DFT results

[r²SCAN+rVV10] Li5NS [#194]: magnetic moment per atom = 0.0 Bohr magnetons per atom
[r2SCAN] Ti6FeSb [#136]: magnetic moment per atom = 0.0 Bohr magnetons per atom